DFT results

gaseous TaCl4(acac), name: (acetylacetonato)tetrachlorotantalum by ωB97X-D3(BJ) => ∠(Cl–Ta–O)_max 170 degrees, O-Ta-O bond angle 80 degrees
gaseous TaCl4(OSiH3)⁺, doublet, cation of: tetrachloro(siloxo)tantalum by ωB97X-D3(BJ) => ∠(Cl–Ta–O)_max 106 degrees
gaseous TaCl4(OH), name: tetrachloro(hydroxo)tantalum by ωB97X-D3(BJ) => ∠(Cl–Ta–O)_max 120 degrees
gaseous TaCl4(OiPr)⁺, doublet, cation of: tetrachloro(isopropoxo)tantalum by ωB97X-D3(BJ) => ∠(Cl–Ta–O)_max 106 degrees
gaseous TaCl5(OH2)⁻, doublet, anion of: aquapentachlorotantalum by ωB97X-D3(BJ) => ∠(Cl–Ta–O)_max 170 degrees